Compound & Symmetry & System & Functional & Average DOS within approximately ±0.4 eV of the Fermi level [states/eV per atom] \\
\hline
TaNb3As4 & P21/m & at 3 GPa & SCAN & 0.418 \\